Calculations on a neutral vacant Ni site (VNi) (site 1 of 3) in Pt6PdNi8 [C2/m] (periodic cell with 30 atoms) with HISS (remark: doubtful: the cells may be in different spin or electronic states, so their differences needn't come from the stated change) yield a density of states within about 0.4 eV of the Fermi energy of 0.329 states/eV per atom, a spin polarization near the Fermi level of -26.02 %, a net spin magnetisation per cell of 20.89 Bohr magnetons and a maximum site-projected spin moment of 1.441 Bohr magnetons. Calculations on a Pt atom occupying an In lattice site (PtIn) in cadmium indium oxide (CdIn2O4) [I4_1/amd] (1-in-8 replacement) with GGA-PBEsol (remark: doubtful) yield a net spin magnetisation per cell of 0.220 Bohr magnetons and a maximum site-projected spin moment of 0.062 Bohr magnetons. Calculations on a (010) slab of NbVO5 [P2_1/m] (5.5 Å slab) with HISS yield an electron affinity χ of 4.4 eV. With HSE, we obtain for Cd2HgSe2Te [Cm] a computed minimum direct band gap of 0.764 eV.